Calculated properties

crystal, case, method, on-site force constant along the stiffest axis (all other atoms fixed) [eV/Å²], "on-site IFC (intermediate axis, other atoms fixed) [eV/Å²]", smallest eigenvalue of the on-site force-constant matrix with all other atoms held fixed [eV/Å²]
baddeleyite-type hafnium dioxide, "Li at the Hf position, charge -3, C1 symmetry, atom: the defect's Li, with 4 O as neighbours", r²SCAN, 4.14, 2.27, 1.51
hexagonal gallium mononitride, "pair made of Be at the Ga position and interstitial F, charge -1, Cs symmetry, atom: the defect's Be, with 1 F and 3 N as neighbours", r²SCAN, 16.9, 9.74, 9.00